DFT results

monoclinic SrMo2O4 (P21/m, No. 11) / r²SCAN / formation energy: -2.17 eV/atom